Calculated properties

We ran B3LYP-D4/C-PCM with no outer waters on aqueous [Ni(C6H4O2)(OH)(H2O)3]⁻ (octahedral, triplet, ligand bound by 2 phenolic O; ligand, in any protonation state: catecholate) and found that its shortest bond length from Ni to the ligand's phenolic O is 2.009 Å, its longest bond length from Ni to the ligand's phenolic O is 2.018 Å, its Ni–OH bond length is 2.033 Å, its minimum Ni–O(H2O) bond distance is 2.159 Å and its longest Ni–O(H2O) bond is 2.326 Å.